crystal & case & method & remark & result \\
\hline
Ti in place of one Si atom 5.1 Å below the Si-terminated C49-TiSi2(021) surface & axes a < c < b & r2SCAN+rVV10 on rescaled rev-vdW-DF2 geometries & the same calculation in rev-vdW-DF2 missed its lab check on pure metals; the real surface would probably be partly covered by its own adatoms & ΔE_sub (Ti from Ti(s), Si to Si(s)) 1.27 eV \\
Sc in place of one Al atom 5.8 Å below the Al-terminated RuAl(100) surface & - & RPBE on rescaled rev-vdW-DF2 geometries & the same calculation in rev-vdW-DF2 missed its lab check on pure metals & ΔE_sub (Sc from Sc(s), Al to Al(s)) 0.35 eV \\
TiSi(210) slab with one Zr atom substituted at the Ti site 5.1 Å below its Si/Ti-terminated surface & in the b < c < a setting & r2SCAN+rVV10 on rescaled rev-vdW-DF2 geometries & the same calculation in rev-vdW-DF2 missed its lab check on pure metals & ΔE_sub (Zr from Zr(s), Ti to Ti(s)) -0.04 eV \\